Calculated properties

With r2SCAN on HSE06 geometries, we obtain for the N_O-Si_Hf associate in ferroelectric orthorhombic HfO2 (0 charge state, spin-1/2, at the O site with 3 Hf neighbors at an average distance of 2.10 Å, near-C1 symmetry) (remark: this charge is never the stable one; the electron may be partly the host's own) a sum of Hf atomic spin populations of -0.01 electrons, a sum of N atomic spin populations of 0.83 electrons, a sum of O atomic spin populations of 0.19 electrons and a sum of Si atomic spin populations of -0.01 electrons.